MACE-MPA-0 (machine-learned potential) gives SnC2O6 (C222) (remark: doubtful: it relaxed to a cell whose proportions differ from the given one's by over 8%) a frequency of the lowest Γ-point optical mode (negative values denote imaginary frequencies) of -137.4 cm^-1. r2SCAN predicts that tetragonal Ge₃Si (P4̄m2, #115) (-1% uniaxial strain along [001]) has a frequency of the lowest Γ-point optical mode (negative values denote imaginary frequencies) of 93.97 cm^-1.